Simulation summary

crystal; space group; case; method; atomic volume [Å3/atom]
Zr₃Nb₂TiN₆; P3m1; -; vdW-DF2; 12
Be₂GeSiAs₄; I4̄; -; PBEsol; 19
ZnTlAlSe₃Te; P1; -0.5% equibiaxial strain in (001); PET-MAD-S 1.6 (machine-learned potential); 28
In₄AsPSb₂; I4̄; -; MACE-MPA-0 (machine-learned potential); 32
TiAu₅; P6̄2m; -; PET-OMat-S (machine-learned potential); 17
PtSi₂; Fm3̄m; -; optB86b-vdW; 16
ScBiSe; P4/nmm; -; HSE06; 25
Ba₆ZrSe₅S₃; Fmm2; -; PBEsol; 34